Computed values

HSE06 on r2SCAN geometries run on non-crystalline InGaZnO₄, In atom (bonded to 5 O; 3.29 Å from the defect) at an O vacancy (charge +2; the missing O was bonded to 1 In, 2 Ga and 1 Zn; nearest metals Ga at 2.2 Å, Ga at 2.2 Å, In at 2.3 Å, Zn at 2.7 Å and In at 3.3 Å) (remark: such values missed their lab check, which had only other elements; a learned potential made the glass; the sign means little, as η is near 1) finished: ¹¹⁵In quadrupolar coupling constant C_Q = 71 MHz
LAK on r2SCAN geometries run on a-InGaZnO (In:Ga:Zn = 10:1:1), In atom (bonded to 6 O at 2.10 to 2.32 Å) (the lower in coupling of 2 such), defect-free, quenched sample 2 (remark: such values missed their lab check, which had only other elements; a learned potential made the glass) finished: ¹¹⁵In quadrupolar coupling constant C_Q = -161 MHz
r2SCAN with semicore states run on a-InGaZnO (In:Ga:Zn = 3:1:2), In atom (bonded to 6 O at 2.09 to 2.38 Å), defect-free, quenched sample 6 (remark: such values missed their lab check, which had only other elements; a learned potential made the glass) finished: ¹¹⁵In quadrupolar coupling constant C_Q = -290 MHz
r2SCAN meta-GGA run on a-InGaZnO (In:Ga:Zn = 2:1:1), In atom (bonded to 6 O; 3.50 Å from the defect) at an O vacancy holding one H (charge +1; as H on metal; the missing O was bonded to 1 In, 1 Ga and 2 Zn; nearest metals In at 1.9 Å, Zn at 2.0 Å, Zn at 2.1 Å, Ga at 2.2 Å and Ga at 3.6 Å) (remark: such values missed their lab check, which had only other elements; a learned potential made the glass) finished: ¹¹⁵In quadrupolar coupling constant C_Q = -344 MHz, quadrupolar asymmetry parameter ηQ = 0.68
LAK on r2SCAN geometries run on a-InGaZnO (In:Ga:Zn = 4:1:1), In atom (bonded to 6 O at 2.15 to 2.31 Å), defect-free, quenched sample 1 (remark: such values missed their lab check, which had only other elements; a learned potential made the glass) finished: ¹¹⁵In quadrupolar coupling constant C_Q = -162 MHz
LAK on r2SCAN geometries run on amorphous indium-gallium oxide (3:1 In:Ga), In atom (bonded to 6 O; 3.86 Å from the defect) at an O vacancy holding two H (charge 0; as two H on metals; the missing O was bonded to 3 In; nearest metals In at 1.9 Å, In at 2.1 Å, In at 2.1 Å, In at 3.7 Å and In at 3.7 Å) (remark: such values missed their lab check, which had only other elements; a learned potential made the glass) finished: ¹¹⁵In quadrupolar coupling constant C_Q = -161 MHz